Computed values

DFT (PBEsol) run on rhombohedral BaAl2TiO6 in R-3 (remark: doubtful) finished: hole mass (harmonic mean over directions) = 1.925 m_e
mTASK run on rhombohedral Be2BO3H in R-3c finished: hole mass (harmonic mean over directions) = 1.696 m_e
DFT (PBEsol) run on hexagonal ScIn3C3 in P6_3/mmc finished: hole mass (harmonic mean over directions) = 0.178 m_e, shear modulus (Hill average) = 73.79 GPa, Young's modulus (Hill average) = 185.0 GPa, elastic constant C11 = 257.7 GPa, elastic constant C12 = 112.7 GPa
r²SCAN+rVV10 run on C2Br6Zn in P21/c, at 2 GPa finished: hole mass (harmonic mean over directions) = 1.099 m_e